Calculated properties

1. monoclinic LiMnPaO5 [C2/c]: r2SCAN+U volume 11 Å³/atom
2. tetragonal Cu2MnSbS4 [I-42m]: DFT-r2SCAN volume 21 Å³/atom
3. Sr2Rh2Sn3 [C2/m]: DFT-r2SCAN volume 25 Å³/atom
4. tetragonal KMnBrCl2 [P4/mmm]: r2SCAN+U+rVV10 volume 27 Å³/atom
5. hexagonal Sc3Pt2Zn3 [P-62m]: DFT-r2SCAN volume 18 Å³/atom
6. hexagonal ThNi2Al3 [P6/mmm]: DFT-r2SCAN volume 16 Å³/atom
7. monoclinic Sr2Ca2Au [C2/m]: DFT-r2SCAN volume 41 Å³/atom
8. Sr2Au6Sn [Fm-3m]: DFT-r2SCAN volume 24 Å³/atom